DFT results

| Formula | Space group | Case | Theory | Remark | Result |
|---|---|---|---|---|---|
| BaSr2Pd2 | Cmc21 | (110) surface, 13.2 Å film | r²SCAN | - | vacuum work function 2.52 eV |
| Cl1 Cr1 S1 | No. 59 | - | r2SCAN+rVV10 | - | computed energy band gap 1.00 eV |
| Hf2 S5 Ta1 Te1 | No. 1 | - | HISS | - | density of states N(E) averaged over approximately EF ± 0.4 eV 0.266 states/eV per atom |
| B1 Ga3 N2 P2 | No. 156 | - | TASK | - | density of states N(E) averaged over approximately EF ± 0.4 eV 0.035 states/eV per atom |
| Ge3 Hf2 Si1 Ta4 | No. 38 | - | MS2 | - | computed energy band gap 0.00 eV |
| (010)-oriented Al2 Mo1 Ti1 surface | No. 44 | 10.5 Å slab | HSE | - | vacuum work function 4.30 eV |
| (001)-oriented ordered Sn₀.₂₅Ge₀.₇₅ surface | No. 63 | H-capped slab of thickness 6.3 Å | vdW-DF3-opt1 | - | E_vac − E_CBM 3.80 eV |
| Cl2 Cr1 H4 O2 | No. 12 | substitutional sulfur on the oxygen site (S_O), 1 out of 6 | PBEsol+DMFT | not the ground state | largest screened d-shell local moment in the paramagnetic phase 3.929 Bohr magnetons; highest instantaneous on-site magnetic moment of the d electrons 3.987 Bohr magnetons |